According to r2SCAN, the V_Sb^{×} defect in Al5As4Sb (space group Cm) (calculated in a cell of 50 atoms) has a net spin magnetic moment per cell of 1 μ_B and a highest spin moment of any atom of 0.105 μ_B.
According to r²SCAN+D3(BJ), Mo substituting for Hf in cotunnite HfO2 (space group Pnma) (1 in 8) has a net spin magnetic moment per cell of 2 μ_B and a highest spin moment of any atom of 1.217 μ_B.
According to r²SCAN+rVV10, the W_V defect in β-copper(II) orthovanadate (on 1 of 4 sublattice sites) (remark: not the ground state) has a net spin magnetic moment per cell of 5 μ_B and a highest spin moment of any atom of 0.638 μ_B.
At the r2SCAN level, the N_O defect (site 2 of 6) in MgZnO2 (space group Pm) (on 1 of 16 sublattice sites) shows a net spin magnetic moment per cell of 1 μ_B.
At the BLYP level, the La_Sr defect in SrHOI (space group C2/m) (on 1 of 8 sublattice sites) (remark: doubtful: the moment doesn't fit the electron count, so bands are partly filled on this k-mesh) shows a net spin magnetic moment per cell of 0.887 μ_B and a highest spin moment of any atom of 0.384 μ_B.
According to r2SCAN, the Ni_Se^{×} defect in NiSe2V2O10 (space group P-1) (calculated in a cell of 30 atoms) has a net spin magnetic moment per cell of 4.001 μ_B and a highest spin moment of any atom of 1.596 μ_B.
According to AM05, the Sn_Li defect in ilmenite-type lithium metaniobate (space group R-3) (on 1 of 8 sublattice sites) has a net spin magnetic moment per cell of 0.998 μ_B and a highest spin moment of any atom of 0.469 μ_B.
At the PBEsol level, a neutral F vacancy in CrVP2O8F2 (space group P-1) (28-atom cell) shows a net spin magnetic moment per cell of 7 μ_B and a highest spin moment of any atom of 2.293 μ_B.
At the r²SCAN+D3(BJ) level, a neutral Sc vacancy (site 1 of 3) in Y3Sc4InN8 (space group P-4m2) (32-atom cell) (remark: doubtful: the moment doesn't fit the electron count, so bands are partly filled on this k-mesh) shows a net spin magnetic moment per cell of 2.744 μ_B and a highest spin moment of any atom of 0.328 μ_B.
According to r2SCAN, a Zn-on-B substitution in K2LiBO3 (space group C2) (substitution level 1/4) has a net spin magnetic moment per cell of 1 μ_B and a highest spin moment of any atom of 0.282 μ_B.
At the r2SCAN level, the O_F defect (site 1 of 3) in CaPdF5 (space group C2/c) (with 10% oxygen) shows a net spin magnetic moment per cell of 1 μ_B and a highest spin moment of any atom of 0.650 μ_B.
At the r²SCAN+rVV10 level, Cd substituting for V (site 1 of 2) in MnV2ZrO6 (space group R3) (1 in 8) shows a net spin magnetic moment per cell of 7 μ_B and a highest spin moment of any atom of 4.274 μ_B.